The C-on-Ge substitutional defect at the (0001)-plane I3 (T2) SF in Ge (space group P63/mmc) (charge state 0, relative to its bulk site) was studied in PBEsol on rescaled r2SCAN geometries (VASP) (remark: not checked against measurements), where its site energy ΔE in a hexagonal (ABA) stacking environment, 1.2 Å from the central plane of the planar defect equals 0.008 eV, its relative energy of the site with local cubic stacking at a distance of 2.1 Å from the middle of the fault equals -0.028 eV and its relative energy of the site with local cubic stacking at a distance of 4.5 Å from the middle of the fault equals -0.033 eV.
Si substituting for C at an intrinsic stacking fault (ISF) on (111) in SiC (space group F-43m) (charge state 0, relative to its bulk site) was studied in r2SCAN (VASP) (remark: not checked against measurements), where its relative defect energy ΔE at a hexagonal (h) site 0.3 Å from the fault mid-plane towards the anion-polar face equals -0.014 eV, its site energy ΔE in a hexagonal (h) stacking environment, 2.2 Å from the centre of the planar defect towards the cation-terminated face equals 0.006 eV, its relative energy of the site in a cubic-stacked layer 2.8 Å from the fault centre towards the anion-terminated face equals -0.023 eV, its relative energy of the site with local cubic stacking 4.7 Å from the fault midplane on the cation-face side equals 0.004 eV and its relative energy of the site with local cubic stacking 12.3 Å from the fault midplane on the cation-face side equals 0.000 eV.
Within HSE06 on r2SCAN geometries (VASP), Ca substituting for Ga at an intrinsic stacking fault (ISF) on (111) in GaAs (space group F-43m) (net charge -1, measured from its energy in the bulk on whichever side of the polar fault is lower in energy) (remark: not checked against measurements; uncertain by about 0.005 eV from the potential step across the fault) is found to have a site energy ΔE in a hexagonal (h) stacking environment, 0.4 Å from the centre of the planar defect towards the cation-terminated face of -0.166 eV and a relative defect energy ΔE at a hexagonal (h) site 2.9 Å from the fault mid-plane towards the anion-polar face of -0.061 eV.
C substituting for Si at an intrinsic stacking fault (ISF) on (111) in Si (space group Fd-3m) (charge state 0, relative to its bulk site) was studied in HSE06 on r2SCAN geometries (VASP) (remark: not checked against measurements), where its site energy ΔE in a hexagonal (ABA) stacking environment, 0.4 Å from the central plane of the planar defect equals 0.043 eV, its site energy ΔE in a hexagonal (ABA) stacking environment, 2.8 Å from the central plane of the planar defect equals 0.061 eV and its relative energy of the site with local cubic stacking at a distance of 3.6 Å from the middle of the fault equals 0.000 eV.